DFT results

We ran ωB97M-V/SMD//B3LYP-D4 with 12 explicit outer waters plus a DLPNO-CCSD(T) correction found without them on the displacement of H₂O from [Ga(H₂O)₆]³⁺ by CH₄N₂O to form [Ga(CH₄N₂O)(H₂O)₅]³⁺ in aqueous solution (ligand, in any protonation state: urea) (remark: the same calculation in ωB97M-V/SMD missed its lab check; the method's mean absolute error on like measurements is 2.3 log units) and found that its log10 of the complex formation constant at 25 °C is -0.8.
We ran r2SCAN+rVV10 on a shorted metal-insulator-metal capacitor with RhAl(110) electrodes and a wurtzite GaN(0001) dielectric (8-cation-plane slab, RhAl in the CsCl structure epitaxially strained to the slab, atomically abrupt contacts, no domain walls) (remark: not checked against measurements) and found that its second in-plane principal strain ε2 of the electrode lattice-matched to the film (tension positive) is -7.4 % and its higher principal epitaxial strain of the electrode on the film (tensile positive) is -5.5 %.
When the reaction O-H* + AlMe3 → O-AlMe2* + CH4 (AlMe3 = trimethylaluminium) on Cu₂O(100) with 5.6 bridging OH/nm² (model of native copper oxide) (1.43 nm² supercell, gas pressure 10 Pa) is calculated with transition-state theory on optB88-vdW//r2SCAN+rVV10 (remark: not checked against measurements), the Arrhenius-form activation energy for release of the gaseous product from the surface at 250 °C is 0.19 eV and the log10 of the desorption rate constant of the gaseous product in s⁻¹ at 250 °C is 11.1.
When the formation of H₂O and Al(OH)₂(OSbH₂)(H₂O) from H₂O₂ and Al(OH)₂(SbH₂)(H₂O) in aqueous solution (1 molar in pure water, molecules treated as undissociated, explicit solvent omitted) is calculated with r2SCAN-D4/SMD//B3LYP-D4 (remark: checked against only a few measurements), the free-energy change ΔG from reactants to products at 25 °C is -425.5 kJ mol⁻¹.
We ran r2SCAN on r2SCAN+rVV10 geometries on a surface Ir atom (bonded to 9 Ir, and to Cl of the adsorbate; 1.2 Å below the adsorbate-free surface's top heavy atom; one of 3 alike) beside reacted Cl2 (split into 2 × Cl (on Ir)) on 0.25 ML O(fcc)/Ir(111)-(2×2) (adsorbed at an areal density of 0.98/nm²) (remark: other products may be lower) and found that its Ir Bader charge (ground state) is 0.16 e, its final-state partial charge on Ir from Bader analysis, including the charge of the core hole is -0.03 e and its range of initial-state Ir 4f7/2 core-level shifts among like atoms (max − min) is 0.07 eV.
We ran r2SCAN+rVV10 on adsorbed Al atom (Al_ad) on free-standing monolayer 1T-HfS₂ (remark: depends on the cell's size; not checked against measurements) and found that its zero-charge defect formation energy, bulk fcc aluminum reservoir is 1.36 eV.
When pseudomorphic Zn on 1L-MoS₂ is calculated with r2SCAN+rVV10 (remark: this method missed its lab check on wetting), the formation energy per atom of monolayer 1 relative to the unstrained bulk metal (negative = wetting) is 0.92 eV, the energy change per atom on transferring metal from its unstrained bulk to monolayer 2 is 0.25 eV, the energy change per atom on transferring metal from its unstrained bulk to monolayer 3 is 0.21 eV, the difference in surface energy between the 1 ML-covered and clean substrate, film atoms referenced to the bulk metal is 1.68 J m⁻² and the average energy per atom to desorb the whole first monolayer as free atoms is 0.77 eV.
When a gold self-interstitial (Auᵢ) in AuAl (P2₁/m) (unit cell angle β = 92°) is calculated with r2SCAN meta-GGA (remark: this method missed its lab check on diffusion in compounds), the diffusion activation energy Q (formation plus migration) across (001), stoichiometric, 300 °C is 2.88 eV.
We ran r2SCAN meta-GGA on Mn on Zn's site in wurtzite ZnO (P63mc) (net spin 4 μB at charge +1 and 5 μB at charge 0) and found that its ΔQ in the one-dimensional configuration coordinate diagram (+1/0) is 2.28 amu^½ Å and its largest atomic displacement between the +1 and 0 charge states is 0.18 angstrom.
When the fcc Cu(111) / Ti-terminated Mn5Si3-type Ti5Si3(10-10) junction (from bottom to top, interface supercell of 20:3 surface cells, strain no more than 1.8%, close-packed rows 3° off those of the crystal before) is calculated with RPBE (remark: the same calculation in r2SCAN missed its lab check; an idealized interface), the Wad (Ti₅Si₃ on Cu) is 2.45 J m⁻².
We ran RPBE on a 5-atom Ag cluster on θ-TaN(0001) terminated by one monolayer of NH in the next N positions (adsorption only, no surface reaction) (remark: the same calculation in r2SCAN+rVV10 missed its lab check; a larger cell may hold a lower, longer shape; an idealized termination) and found that its energy of the heaped or upright form less the flat-lying form is 0.31 eV.
When the gas-phase dissociative ionization e⁻ + Hf(NMe2)(OEt) → Hf(NMe2) + OEt⁺ (rearranged) + 2 e⁻ is calculated with ωB97M-V//ωB97X-D3(BJ) (remark: not checked against measurements), the Eth (thermochemical, 0 K) is 11.36 eV.
We ran r2SCAN+rVV10 on Ga₀.₇₅Sc₀.₂₅N (wurtzite), Al content 25% of cation sites (σ = 0, single SQS configuration, Ga₂₄Sc₁₂Al₁₂N₄₈) and found that its effective CN of Ga is 4.0, its average bond length of Ga is 1.954 angstrom, its effective CN of Al is 4.0, its average bond length of Al is 1.904 angstrom, its effective CN of Sc is 4.0 and its average bond length of Sc is 2.074 angstrom.
We ran ωB97M-V/SMD//B3LYP-D4 with no outer waters on the aqueous conversion of [TiF2(OH)2(H2O)2] (distorted octahedral, singlet) to [TiOF2(H2O)2] (square pyramidal, singlet) (water in the balanced reaction taken as liquid) (remark: not checked against measurements) and found that its standard Gibbs free energy change at 25 °C is 17.2 kJ mol⁻¹.
We ran optB86b-vdW on a SnSe₂ monolayer on a polar CuInP₂Se₆ monolayer (SnSe₂(√3×√3)/polar layer(1×1), interlayer twist 30°, polar layer strained to commensurability, its Cu-free face at the interface, its dipole away from the interface) (remark: not checked against measurements) and found that its interlayer adhesion energy is 20.45 meV Å⁻², its interlayer distance between facing atomic planes is 3.020 angstrom and its electrostatic potential step ΔV (upper minus lower vacuum) is -0.437 V.
We ran ωB97M-V//ωB97X-D3(BJ) on the reaction SbF₂Cl(g) + e⁻ → SbF₂⁺(g) + Cl(g) + 2e⁻ (remark: not checked against measurements) and found that its Eth (thermochemical, 0 K) is 12.26 eV.